Computed values

Task: estimate the DFT-r2SCAN result for a Ga atom (with a share of the trapped electrons; neighbours O at 1.85, 2.04 and 2.09 Å; nearest metal Zn at 2.61 Å; 1.56 Å from the defect) at an O vacancy holding one H (charge -1; as H on metal; the missing O was bonded to 2 Ga and 1 Zn; nearest metals Ga at 1.6 Å, Zn at 1.7 Å, Ga at 2.1 Å, Ga at 3.1 Å and Zn at 3.5 Å) in a-InGaZnO$_{4}$ (cooling rate 3 K/ps) (remark: such values missed their lab check; a learned potential made the glass; it may ionize in a larger cell; metals trap two of the electrons, and in HSE06 such forms are almost never as stable as charge +1).
Answer: nuclear quadrupole coupling constant C_Q of ⁷¹Ga -29.5 MHz and asymmetry parameter of the nuclear quadrupole interaction 0.81